According to r2SCAN on HSE06 geometries, the Cr$_{Si}$ defect in 4H-silicon carbide (4H polytype, charge -1, spin 3/2, on the quasi-cubic site of Si, about Cs symmetry, nucleus: Si with 4 C at 1.85 to 1.91 Å, 3.12 Å from the atom with the most spin, mean of 2 alike) has a local spin population from Voronoi analysis of 0.016 electrons.